Ca-Rh-Ag compound Ca5RhAg4 (P4/mmm)
functional: DFT (r2SCAN)
states at the Fermi level per eV per atom of its element (Ca 3d): 0.64
states at the Fermi level per eV per atom of its element (Rh 4d): 0.35
states at the Fermi level per eV per atom of its element (Ag 4d): 0.027

strontium bismuth ruthenium oxide SrBi3Ru4O14 (C2)
functional: DFT (r2SCAN)
magnetisation: 0.028 T
spin polarisation at Fermi level: 14 %

gold gallium telluride AuGaTe (P21/c)
functional: r²SCAN+rVV10
mean Bader basin volume (Au): 27.0 Å³
mean Bader basin volume (Ga): 16.4 Å³
mean Bader basin volume (Te): 31.6 Å³

barium lanthanum indium oxide Ba3LaInO6 (R-3c)
functional: DFT (r2SCAN)
electron mass (in the ab plane): 0.97 m_e
electron mass (along c): 0.55 m_e

Na3Tm2BiTe6 (C2/m)
functional: r²SCAN+rVV10
volume: 31.0 Å³ per atom

barium manganese niobium oxide Ba2MnNbO6 (I4/mmm)
functional: r²SCAN+U
hole mass (in the ab plane): 2.2 m_e
hole mass (along c): 0.33 m_e

Pb4Cu(SO4)2(OH)6 (P-1)
functional: DFT (r2SCAN)
elastic constant (C11): 55.9 GPa
elastic constant (C12): 28.4 GPa
elastic constant (C13): 37.0 GPa
elastic constant (C22): 76.7 GPa
elastic constant (C23): 31.4 GPa
elastic constant (C33): 79.2 GPa

HfZrN (P3m1)
functional: DFT (r2SCAN)
mean Bader basin volume (Hf): 18.8 Å³
mean Bader basin volume (Zr): 16.3 Å³
mean Bader basin volume (N): 12.2 Å³